{"compound": "Cu", "space_group": "Fm-3m", "system": "cleavage through a sheet of Pb on Cu sites in the (111) plane, 4.52 Pb per nm² or 1 per 4 primitive cells of the plane, neutral cell, cut between atomic planes 2.06 Å apart", "method": "r2SCAN+rVV10 on r2SCAN geometries", "remark": "not checked against measurements", "change in unrelaxed cleavage energy per Pb atom with respect to the pristine crystal [eV]": -1.61, "σ_max of the rigid traction–separation curve (estimated at the r²SCAN peak position) [GPa]": 16.0, "relative change in peak traction compared with the pure crystal, estimated at the r2SCAN peak opening [%]": -33.4}